Relaxed structures from a DFT study of these cases:
- an O vacancy with added 2 H near the interface of Al2O3 on Ge(001)
- an O vacancy near the interface of Al2O3 on Ge(001)

They can include metastable forms and reference structures, such as a clean host or a free molecule. Learned potentials proposed many of the starting structures, and made any amorphous part.

A periodic cell (Al52Ge96H6O89, charge -1, net moment 1 μB), relaxed in r2SCAN:
243
Lattice="11.3521 0 0 0 11.3521 0 0.9681 0.4424 29.8057" pbc="T T T"
O 8.531 8.763 0.069
Ge 5.054 10.578 0.428
Ge 2.107 1.993 0.493
Ge 4.418 4.245 0.451
Ge 7.49 1.421 0.696
Ge 10.601 4.869 0.746
Ge 1.077 6.538 0.813
Ge 7.474 7.457 0.84
Ge 9.889 9.719 0.884
Ge 3.347 0.307 1.852
Ge 5.971 2.931 1.901
Ge 0.306 3.002 1.889
Ge 3.088 5.731 1.942
Ge 5.839 8.797 1.987
Ge 8.848 5.843 2.098
Ge 0.245 8.467 2.076
Ge 8.777 0.062 2.203
Ge 1.773 10.107 3.219
Ge 4.475 7.239 3.332
Ge 10.301 1.544 3.388
Ge 1.762 4.285 3.442
Ge 7.341 4.393 3.361
Ge 4.632 1.578 3.476
Ge 10.191 7.221 3.619
Ge 7.343 9.993 3.55
Ge 0.366 0.104 4.765
Ge 8.795 2.946 4.768
Ge 5.932 5.825 4.774
Ge 3.073 8.645 4.757
Ge 5.975 0.119 4.902
Ge 3.164 2.927 4.887
Ge 0.319 5.727 4.858
Ge 8.776 8.632 4.975
Ge 10.218 4.328 6.237
Ge 1.706 7.211 6.244
Ge 4.515 10.023 6.226
Ge 1.742 1.488 6.265
Ge 7.418 1.546 6.273
Ge 4.559 4.401 6.254
Ge 7.347 7.174 6.291
Ge 10.262 10.085 6.256
Ge 0.293 2.915 7.646
Ge 8.833 0.123 7.685
Ge 5.966 2.958 7.664
Ge 8.8 5.743 7.656
Ge 3.125 5.793 7.668
Ge 0.271 8.605 7.661
Ge 5.931 8.624 7.661
Ge 3.14 11.422 7.682
Ge 4.558 1.509 9.093
Ge 10.248 1.536 9.101
Ge 1.719 4.331 9.08
Ge 7.391 4.355 9.089
Ge 4.534 7.217 9.086
Ge 10.211 7.159 9.091
Ge 1.7 10.017 9.069
Ge 7.379 10.032 9.077
Ge 3.107 2.885 10.518
Ge 8.816 2.947 10.497
Ge 11.644 5.726 10.507
Ge 5.966 5.796 10.463
Ge 3.102 8.617 10.492
Ge 8.76 8.565 10.485
Ge 5.989 11.461 10.522
Ge 11.681 11.464 10.479
Ge 4.575 4.354 11.843
Ge 10.229 10.024 11.793
Ge 7.439 1.538 11.936
Ge 1.721 7.164 11.905
Ge 4.491 10.063 11.899
Ge 1.698 1.476 12.01
Ge 10.236 4.305 11.962
Ge 7.334 7.169 11.964
Ge 11.618 8.633 13.22
Ge 5.991 2.994 13.298
Ge 3.117 5.673 13.283
Ge 8.802 5.728 13.348
Ge 5.828 8.609 13.308
Ge 8.879 11.395 13.266
Ge 11.565 2.819 13.448
Ge 3.165 11.449 13.446
Ge 10.164 7.313 14.648
Ge 7.261 10.129 14.563
Ge 4.557 1.682 14.782
Ge 1.769 4.205 14.752
Ge 4.506 7.08 14.771
Ge 1.657 9.929 14.752
Ge 10.254 1.261 14.942
Ge 7.526 4.222 14.862
Ge 11.701 5.859 15.8
Ge 6.43 0.622 15.9
Ge 6.368 6.042 16.027
Ge 8.563 8.683 15.961
Ge 8.355 2.221 16.145
Ge 3.789 3.624 16.137
Ge 2.783 8.248 16.114
Ge 0.572 11.387 16.377
H 1.584 1.185 16.505
O 7.498 7.358 16.641
O 1.424 7.045 16.831
H 10.963 5.213 16.996
O 9.085 9.604 17.339
H 6.105 11.525 17.311
O 3.433 9.094 17.477
O 6.143 3.245 17.572
O 2.969 2.578 17.693
O 5.977 6.001 17.83
O 8.699 2.303 17.965
O 11.723 10.801 18.017
O 6.351 9.278 18.14
H 3.701 2.117 18.152
Al 6.64 7.555 18.512
Al 5.666 4.494 18.643
Al 1.012 6.71 18.575
Al 4.672 9.188 18.655
Al 1.746 3.264 18.78
O 1.855 5.094 18.77
Al 6.985 2.326 18.855
O 11.371 3.095 19.013
Al 8.502 9.46 18.986
O 5.692 1.25 19.246
O 10.739 6.196 19.318
O 1.318 8.21 19.337
O 8.172 7.702 19.367
Al 11.788 9.712 19.379
Al 9.805 2.2 19.515
O 5.061 7.738 19.595
O 4.455 4.718 19.848
O 10.133 9.184 19.835
O 4.385 10.399 19.918
O 6.806 3.908 19.983
O 7.713 10.637 20.044
Al 11.059 4.612 20.118
O 8.088 1.81 20.206
Al 6.002 11.222 20.178
Al 9.795 7.467 20.325
O 2.495 3.092 20.351
Al 2.782 4.965 20.372
O 10.251 0.729 20.575
O 9.644 3.739 20.64
O 1.359 10.711 20.691
O 3.013 6.567 21.139
Al 3.084 10.502 21.117
O 1.028 5.042 21.219
Al 8.503 0.345 21.342
Al 5.629 4.435 21.297
Al 4.557 7.562 21.292
Al 8.143 3.182 21.398
Al 11.61 0.447 21.653
O 5.649 6.161 21.711
O 11.136 7.41 21.717
O 8.758 6.973 21.792
Al 1.392 6.68 21.887
O 3.431 0.678 22.047
Al 2.709 2.41 21.965
O 3.498 9.017 22.028
O 6.232 11.505 21.959
O 4.524 3.333 22.144
O 6.238 8.532 22.118
O 0.948 1.908 22.341
Al 7.069 6.996 22.307
O 7.185 4.244 22.424
O 8.612 1.772 22.486
O 8.492 10.38 22.679
Al 4.909 0.62 23.066
Al 10.008 7.121 23.055
Al 6.755 9.892 23.12
O 11.262 10.908 23.158
O 2.538 3.269 23.565
O 1.68 6.723 23.561
Al 3.84 9.099 23.785
Al 4.259 3.48 23.907
O 5.107 10.4 23.873
O 7.402 6.466 23.971
Al 9.747 10.283 23.99
Al 0.845 2.699 24.081
Al 8.802 1.881 24.196
Al 7.097 4.608 24.169
O 10.353 5.801 24.217
O 9.971 8.477 24.171
O 4.824 1.84 24.328
O 10.257 2.899 24.393
O 4.432 7.618 24.37
O 7.348 2.79 24.634
O 5.284 4.808 24.564
O 2.572 10.047 24.649
Al 1.03 10.94 24.579
Al 12.1 5.948 24.709
O 7.14 9.147 24.837
O 9.003 11.636 24.965
O 1.289 1.255 25.08
O 12.157 4.263 25.185
Al 9.929 4.404 25.388
Al 7.649 7.5 25.388
Al 4.892 6.387 25.455
O 11.18 10.09 25.576
O 8.153 4.739 25.71
Al 10.705 8.282 25.944
Al 5.174 1.485 26.074
O 12.003 7.006 26.123
O 6.575 0.399 26.183
Al 6.425 9.996 26.286
Al 7.298 3.266 26.392
O 9.047 7.665 26.424
Al 3.235 10.173 26.382
O 3.716 0.602 26.463
O 6.338 6.917 26.47
O 2.75 3.134 26.621
O 3.749 5.916 26.71
Al 8.392 11.719 26.732
Al 2.127 1.472 26.802
O 5.633 3.004 26.829
O 4.874 9.609 26.935
O 8.472 2.169 27.014
Al 0.887 3.862 26.966
O 10.425 4.054 27.05
O 2.744 8.527 26.953
O 1.685 10.99 27.227
Al 2.121 6.86 27.268
O 7.931 9.988 27.316
O 11.937 2.198 27.517
Al 11.266 10.593 27.454
O 9.994 0.417 27.551
Al 3.448 4.381 27.595
O 10.725 8.925 27.659
Al 10.135 2.291 27.799
O 1.755 5.117 27.845
Al 8.992 8.697 27.974
Al 6.408 6.839 28.283
Al 3.865 8.617 28.433
O 2.634 1.392 28.941
O 6.297 5.197 28.858
O 7.999 7.488 28.901
H 5.593 10.498 28.888
O 2.525 7.349 28.967
Al 2.136 11.074 29.006
O 5.23 7.781 29.051
H 10.986 5.067 29.174
O 3.974 3.826 29.298
O 11.77 10.824 29.31
O 3.301 9.945 29.427
O 9.656 2.592 29.476
O 7.361 0.734 29.644

A periodic cell (Al52Ge96H6O89, charge -2), relaxed in r2SCAN:
243
Lattice="11.3521 0 0 0 11.3521 0 0.9681 0.4424 29.8057" pbc="T T T"
O 8.525 8.771 0.07
Ge 5.03 10.612 0.415
Ge 2.055 1.979 0.511
Ge 4.395 4.25 0.484
Ge 7.487 1.448 0.683
Ge 10.581 4.918 0.724
Ge 1.067 6.569 0.803
Ge 7.461 7.48 0.849
Ge 9.877 9.735 0.884
Ge 3.354 0.351 1.878
Ge 5.979 2.962 1.91
Ge 0.281 3.06 1.888
Ge 3.07 5.771 1.944
Ge 5.826 8.841 1.974
Ge 8.847 5.888 2.107
Ge 0.241 8.501 2.072
Ge 8.768 0.094 2.189
Ge 1.752 10.161 3.21
Ge 4.456 7.294 3.32
Ge 10.275 1.596 3.371
Ge 1.745 4.337 3.443
Ge 7.332 4.445 3.363
Ge 4.633 1.632 3.491
Ge 7.328 10.039 3.541
Ge 10.186 7.269 3.625
Ge 0.352 0.178 4.745
Ge 8.793 3.011 4.772
Ge 5.922 5.894 4.762
Ge 3.075 8.721 4.752
Ge 5.977 0.172 4.907
Ge 3.155 2.991 4.886
Ge 0.313 5.784 4.866
Ge 8.77 8.693 4.97
Ge 10.208 4.398 6.244
Ge 4.545 4.478 6.241
Ge 1.691 7.291 6.235
Ge 4.507 10.096 6.232
Ge 10.248 10.171 6.236
Ge 1.72 1.56 6.251
Ge 7.41 1.613 6.271
Ge 7.33 7.243 6.282
Ge 0.282 2.989 7.649
Ge 8.787 5.827 7.648
Ge 0.266 8.712 7.644
Ge 3.123 0.157 7.667
Ge 8.832 0.205 7.688
Ge 5.959 3.042 7.651
Ge 3.123 5.884 7.661
Ge 5.926 8.697 7.662
Ge 4.535 1.599 9.071
Ge 10.238 1.619 9.113
Ge 1.703 4.425 9.068
Ge 7.382 4.437 9.078
Ge 4.525 7.302 9.093
Ge 10.19 7.281 9.053
Ge 1.697 10.114 9.068
Ge 7.366 10.117 9.073
Ge 5.955 0.197 10.498
Ge 11.685 0.207 10.491
Ge 3.101 2.985 10.513
Ge 8.798 3.042 10.495
Ge 5.966 5.88 10.461
Ge 11.628 5.866 10.454
Ge 3.103 8.722 10.492
Ge 8.758 8.669 10.49
Ge 4.566 4.455 11.846
Ge 10.223 10.125 11.804
Ge 7.385 1.629 11.91
Ge 10.223 4.467 11.891
Ge 1.697 7.287 11.885
Ge 4.472 10.169 11.919
Ge 1.691 1.591 12.026
Ge 7.32 7.266 11.966
Ge 3.102 5.808 13.246
Ge 11.623 8.744 13.245
Ge 8.865 11.54 13.226
Ge 5.949 3.066 13.309
Ge 8.789 5.817 13.341
Ge 5.834 8.721 13.324
Ge 11.55 3.026 13.365
Ge 3.134 11.534 13.491
Ge 7.308 10.22 14.56
Ge 1.83 4.322 14.705
Ge 10.172 7.378 14.653
Ge 10.345 1.391 14.795
Ge 4.534 1.769 14.823
Ge 7.528 4.268 14.843
Ge 4.476 7.179 14.776
Ge 1.522 10.12 14.838
Ge 11.731 5.933 15.809
Ge 6.453 0.712 15.877
Ge 6.323 6.057 16.01
Ge 8.547 8.706 15.968
Ge 8.434 2.252 16.092
Ge 2.707 8.347 16.126
Ge 3.617 3.535 16.336
Ge 11.423 11.215 16.486
O 7.432 7.395 16.626
H 1.144 0.948 16.838
O 1.395 7.122 16.946
H 10.976 5.231 16.962
H 6.167 11.592 17.293
O 2.602 2.534 17.437
O 9.065 9.525 17.407
O 6.26 3.184 17.535
O 3.378 9.101 17.566
O 5.983 5.941 17.823
O 8.768 2.259 17.938
H 1.883 9.974 18.025
O 6.343 9.253 18.206
O 0.93 10.046 18.22
Al 6.614 7.503 18.509
Al 5.648 4.389 18.579
Al 1.02 6.586 18.647
Al 1.749 3.178 18.739
Al 4.67 9.161 18.7
Al 7.055 2.252 18.82
O 1.878 5.031 18.786
Al 8.505 9.369 19.036
O 11.374 3.049 19.068
O 5.813 1.142 19.235
O 10.7 6.109 19.303
O 8.135 7.617 19.396
Al 9.84 2.159 19.509
O 5.033 7.682 19.598
O 4.477 4.628 19.826
Al 11.876 9.357 19.763
O 1.402 7.81 19.853
O 10.145 9.043 19.87
O 6.825 3.81 19.979
O 4.397 10.355 19.973
Al 11.069 4.542 20.139
O 7.758 10.544 20.111
O 8.158 1.734 20.189
Al 6.047 11.14 20.195
O 2.492 3.028 20.349
Al 9.728 7.326 20.341
Al 2.798 4.878 20.384
O 10.309 0.651 20.576
O 9.648 3.694 20.676
O 1.378 10.537 20.897
O 1.028 5.047 21.2
Al 3.137 10.44 21.202
Al 5.643 4.359 21.258
O 3.119 6.396 21.259
Al 4.572 7.456 21.302
Al 8.564 11.641 21.341
Al 8.137 3.122 21.373
Al 11.629 0.398 21.7
O 5.695 6.08 21.689
Al 1.395 6.774 21.697
O 11.049 7.376 21.701
O 8.73 6.861 21.826
Al 2.74 2.363 21.954
O 6.231 11.422 21.991
O 3.446 0.628 22.094
O 4.55 3.256 22.138
O 6.243 8.463 22.15
O 3.524 8.925 22.055
Al 7.063 6.927 22.333
O 0.973 1.859 22.357
O 7.189 4.163 22.433
O 8.626 1.712 22.485
O 8.505 10.33 22.702
Al 4.926 0.563 23.1
Al 10.007 7.075 23.064
Al 6.761 9.844 23.119
O 11.243 10.885 23.204
O 1.56 6.829 23.437
O 2.567 3.223 23.562
Al 3.84 9.021 23.807
Al 4.286 3.428 23.891
O 5.107 10.336 23.91
O 7.377 6.411 24.004
Al 9.74 10.234 24.015
Al 0.873 2.67 24.073
Al 8.827 1.837 24.19
Al 7.108 4.546 24.166
O 10.352 5.764 24.228
O 9.961 8.43 24.195
O 4.846 1.795 24.35
O 10.281 2.861 24.401
O 4.42 7.55 24.42
O 7.37 2.731 24.648
O 5.298 4.744 24.583
Al 12.13 5.945 24.624
Al 1.034 10.901 24.596
O 2.58 10.011 24.656
O 7.155 9.102 24.854
O 9.014 11.6 24.986
O 1.306 1.222 25.087
O 0.85 4.258 25.153
Al 9.944 4.378 25.376
Al 7.665 7.454 25.402
Al 4.925 6.32 25.478
O 11.193 10.042 25.597
O 8.165 4.691 25.712
Al 10.725 8.226 25.946
Al 5.192 1.454 26.095
O 12.044 6.966 26.087
O 6.588 11.715 26.205
Al 6.439 9.96 26.29
Al 7.319 3.222 26.395
O 9.063 7.614 26.444
Al 3.252 10.146 26.379
O 3.729 0.574 26.485
O 6.357 6.879 26.497
O 2.77 3.105 26.634
O 3.779 5.876 26.744
Al 8.408 11.687 26.743
Al 2.133 1.444 26.793
O 5.659 2.965 26.859
Al 0.907 3.848 26.937
O 8.491 2.135 27.033
O 10.45 4.033 27.033
O 2.763 8.501 26.951
O 4.888 9.585 26.956
O 1.695 10.961 27.229
Al 2.142 6.829 27.254
O 7.948 9.953 27.327
O 11.955 2.183 27.508
Al 11.275 10.547 27.454
Al 3.453 4.347 27.622
O 10.013 11.737 27.562
O 10.745 8.872 27.672
Al 10.157 2.269 27.793
O 1.764 5.089 27.851
Al 9.007 8.659 27.975
Al 6.411 6.823 28.303
Al 3.882 8.599 28.431
O 6.263 5.185 28.882
O 8.008 7.464 28.919
H 5.551 10.563 28.869
O 2.626 1.364 28.967
O 2.542 7.326 28.957
Al 2.142 11.043 29.003
O 5.249 7.783 29.075
H 10.967 5.115 29.151
O 3.953 3.791 29.349
O 11.777 10.8 29.307
O 3.307 9.918 29.436
O 9.672 2.596 29.468
O 7.338 0.773 29.641

A periodic cell (Al52Ge96H6O89, charge -2), relaxed in r2SCAN:
243
Lattice="11.3521 0 0 0 11.3521 0 0.9681 0.4424 29.8057" pbc="T T T"
O 8.527 8.767 0.065
Ge 5.022 10.631 0.407
Ge 2.077 2.013 0.509
Ge 4.394 4.269 0.476
Ge 7.451 1.473 0.64
Ge 10.58 4.936 0.745
Ge 1.064 6.591 0.812
Ge 7.456 7.488 0.866
Ge 9.874 9.743 0.884
Ge 3.338 0.365 1.864
Ge 5.964 2.981 1.909
Ge 0.289 3.069 1.885
Ge 3.073 5.792 1.942
Ge 5.821 8.865 1.967
Ge 8.766 0.135 2.149
Ge 8.838 5.9 2.12
Ge 0.235 8.522 2.086
Ge 1.749 10.189 3.221
Ge 4.454 7.321 3.321
Ge 10.269 1.624 3.368
Ge 1.742 4.363 3.443
Ge 7.32 4.462 3.369
Ge 4.616 1.651 3.485
Ge 7.324 10.086 3.52
Ge 10.176 7.292 3.633
Ge 3.057 8.735 4.745
Ge 0.341 0.208 4.755
Ge 8.779 3.026 4.766
Ge 5.916 5.921 4.766
Ge 5.969 0.204 4.901
Ge 3.149 3.019 4.889
Ge 0.31 5.812 4.87
Ge 8.758 8.736 4.96
Ge 10.197 4.423 6.238
Ge 4.542 4.509 6.25
Ge 1.692 7.321 6.239
Ge 4.495 10.123 6.218
Ge 10.239 10.199 6.246
Ge 1.704 1.604 6.264
Ge 7.402 1.645 6.272
Ge 7.323 7.288 6.283
Ge 8.793 5.871 7.643
Ge 0.263 8.733 7.642
Ge 3.119 0.192 7.658
Ge 8.817 0.238 7.687
Ge 0.273 3.041 7.672
Ge 5.957 3.074 7.657
Ge 3.107 5.906 7.66
Ge 5.912 8.742 7.668
Ge 4.52 1.644 9.068
Ge 10.225 1.651 9.116
Ge 1.696 4.49 9.1
Ge 7.389 4.483 9.073
Ge 4.508 7.33 9.084
Ge 10.203 7.308 9.066
Ge 1.69 10.15 9.056
Ge 7.359 10.162 9.085
Ge 5.963 5.921 10.445
Ge 11.673 0.234 10.483
Ge 5.946 0.259 10.497
Ge 3.085 3.02 10.506
Ge 8.808 3.098 10.506
Ge 11.63 5.926 10.521
Ge 3.079 8.749 10.487
Ge 8.755 8.694 10.472
Ge 4.549 4.506 11.827
Ge 10.193 10.18 11.804
Ge 7.356 1.717 11.904
Ge 7.325 7.3 11.945
Ge 4.477 10.184 11.888
Ge 1.666 1.644 12
Ge 10.241 4.489 11.956
Ge 1.673 7.391 11.964
Ge 8.88 0.316 13.187
Ge 3.159 5.91 13.244
Ge 5.977 3.196 13.327
Ge 5.851 8.742 13.295
Ge 8.759 5.857 13.359
Ge 11.569 8.866 13.354
Ge 3.094 11.538 13.398
Ge 11.527 2.988 13.451
Ge 7.352 10.278 14.451
Ge 4.592 1.683 14.647
Ge 1.774 4.487 14.656
Ge 10.124 7.41 14.699
Ge 4.495 7.281 14.794
Ge 10.452 1.208 14.889
Ge 1.643 10.187 14.911
Ge 7.573 4.322 14.961
Ge 6.384 0.625 15.861
Ge 11.544 5.867 15.887
Ge 6.351 6.196 16.029
Ge 8.559 8.86 15.989
Ge 3.362 3.212 16.087
Ge 2.543 8.157 16.099
Ge 8.452 2.15 16.191
O 7.37 7.629 16.675
O 4.682 4.058 16.931
H 10.777 5.021 16.92
H 5.666 11.163 16.908
O 1.111 7.029 17.016
Ge 1.336 11.166 17.15
H 11.708 0.975 17.302
O 2.348 2.568 17.372
O 8.966 9.801 17.412
O 3.206 8.623 17.645
H 2.75 11.45 17.675
O 6.034 6.099 17.852
O 8.691 2.296 18.127
O 0.663 9.857 18.089
O 6.05 9.404 18.242
Al 5.275 4.626 18.442
Al 6.646 7.677 18.525
Al 0.973 6.631 18.729
O 5.922 1.125 18.818
Al 1.69 3.286 18.756
Al 4.386 8.972 18.77
O 1.862 5.1 18.858
Al 7.138 2.263 19.064
O 11.315 3.205 19.069
Al 8.783 9.531 19.104
Al 6.058 10.86 19.317
O 10.656 6.15 19.382
O 8.186 7.835 19.378
O 6.546 3.852 19.48
Al 9.881 2.207 19.588
O 5.092 7.68 19.699
Al 11.964 9.415 19.726
O 4.315 10.402 19.826
O 4.358 4.749 19.875
O 1.413 7.836 19.938
O 10.242 9.107 19.995
O 7.713 10.623 20.006
Al 11.052 4.608 20.228
O 2.457 3.055 20.345
O 10.41 0.743 20.405
Al 9.746 7.398 20.396
O 8.01 1.83 20.511
Al 2.728 4.931 20.493
O 9.719 3.661 20.844
O 1.423 10.618 20.825
Al 5.679 4.328 21.11
Al 3.178 10.497 21.17
O 1.018 5.11 21.28
O 3.123 6.436 21.373
Al 4.612 7.441 21.403
Al 11.578 0.424 21.649
Al 8.09 11.581 21.556
O 5.754 6.017 21.669
Al 8.457 2.959 21.804
Al 1.402 6.872 21.756
O 8.726 6.859 21.801
O 11.037 7.396 21.757
Al 2.758 2.335 21.923
O 3.526 8.974 22.026
O 3.526 0.649 22.07
O 4.627 3.23 22.065
O 6.186 8.416 22.194
O 6.407 11.466 22.229
O 7.254 4.106 22.311
Al 7.074 6.919 22.321
O 0.996 1.839 22.358
O 8.877 1.483 22.68
O 8.466 10.144 22.677
Al 4.974 0.548 23.13
Al 9.979 7.059 23.086
Al 6.705 9.788 23.197
O 11.239 10.853 23.157
O 2.617 3.231 23.504
O 1.559 6.932 23.493
Al 4.341 3.416 23.818
Al 3.78 9.004 23.799
Al 9.735 10.174 23.942
O 5.051 10.3 23.924
O 7.428 6.392 23.973
Al 0.924 2.672 24.058
Al 7.12 4.54 24.086
O 10.372 5.737 24.203
O 9.947 8.399 24.222
O 4.857 1.798 24.357
Al 8.903 1.757 24.412
O 10.317 2.864 24.409
O 4.405 7.514 24.355
O 7.398 2.732 24.524
O 5.33 4.737 24.53
Al 12.146 5.959 24.625
Al 1.018 10.898 24.569
O 2.553 10.004 24.653
O 7.108 9.048 24.888
O 9.023 11.443 25.013
O 1.324 1.217 25.067
O 0.905 4.263 25.124
Al 9.955 4.385 25.361
Al 7.672 7.413 25.414
Al 4.909 6.307 25.451
O 11.229 10.022 25.604
O 8.173 4.678 25.654
Al 10.726 8.227 25.959
Al 5.205 1.428 26.095
O 12.018 6.948 26.101
O 6.6 11.674 26.206
Al 7.347 3.203 26.298
Al 6.419 9.918 26.322
Al 3.227 10.145 26.376
O 3.735 0.568 26.478
O 6.347 6.839 26.478
O 9.064 7.584 26.46
O 2.774 3.106 26.649
O 8.617 2.081 26.705
O 3.753 5.874 26.707
Al 8.418 11.589 26.75
Al 2.145 1.441 26.796
O 5.74 2.917 26.839
Al 0.914 3.848 26.915
O 2.736 8.497 26.939
O 10.463 4.047 27.006
O 4.858 9.569 26.957
O 1.702 10.973 27.239
Al 2.116 6.835 27.256
O 7.927 9.901 27.353
O 11.942 2.173 27.462
Al 11.287 10.536 27.462
Al 3.418 4.377 27.63
O 9.996 11.706 27.6
Al 10.159 2.256 27.724
O 10.742 8.865 27.676
O 1.741 5.096 27.846
Al 9.014 8.627 28
Al 6.414 6.808 28.296
Al 3.869 8.595 28.421
O 6.275 5.175 28.872
O 8.004 7.446 28.935
H 5.533 10.562 28.873
O 2.615 1.39 28.964
O 2.534 7.325 28.954
O 5.24 7.77 29.042
Al 2.15 11.063 29.018
H 10.965 5.134 29.171
O 9.515 2.649 29.316
O 3.96 3.83 29.313
O 11.785 10.795 29.306
O 3.304 9.918 29.425
O 7.32 0.788 29.588
